DFT results

- Au7Zn3 (C2/m): r²SCAN average net Bader charge per Au atom -0.29 e, average net Bader charge per Zn atom 0.68 e
- FePd3Au2 (Cmmm): r²SCAN G 42.6 GPa, E-modulus 118 GPa, negative ratio of transverse to axial strain 0.38, crystallographic density Dx 13.7 g/cm³, B 168 GPa, Ranganathan–Ostoja-Starzewski anisotropy index 2.4
- TiRh2Pt (P4/mmm): r²SCAN plasma energy ħω_p 5.52 eV, √⟨v_F²⟩ 5.65 ×10⁵ m/s, ρλ 9.52 ×10⁻¹⁶ Ω m², lowest free-carrier plasma energy 5.44 eV, maximum plasma frequency 5.56 eV, figure of merit ρλ along the optimal transport axis 9.27 ×10⁻¹⁶ Ω m²
- La4Zn2N (C2/m): r²SCAN stiffness matrix element C46 2.2 GPa
- ZrCuZnSn (Pmmm): r²SCAN stiffness matrix element C44 65.7 GPa, stiffness matrix element C55 85.0 GPa, stiffness matrix element C66 69.3 GPa
- SiTeS (P21/c): r2SCAN + spin-orbit coupling valence-band spin splitting 0.00 meV, VB spin-splitting coefficient α 0.00 eV Å, conduction-band spin splitting 0.00 meV, spin-splitting parameter α of the conduction band 0.00 eV Å
- C2H18N8O8P2 (P-1): r2SCAN+rVV10 hole effective mass mh* at 4° from [010] 1.8 m_0, mh* (5° from a) 3.2 m_0
- FePt3 (Cmmm): r²SCAN (remark: metallic, and in good metals electrons carry most of the heat) B/G 2.67, compressional wave velocity 4.51 km/s, shear-wave speed cs 2.25 km/s, average sound velocity 2.53 km/s, Debye temperature TD 307 K, minimum lattice contribution to the thermal conductivity 0.83 W/m-K